Computed values

compound  symmetry  method  density [g/cc]  average nearest-neighbor distance [Å]  unit-cell parameter a [Å]  b-axis lattice constant [Å]  unit-cell edge length c [Å]
GeSiO4  Immm  PBEsol  5.234  1.802  6.112  6.119  11.18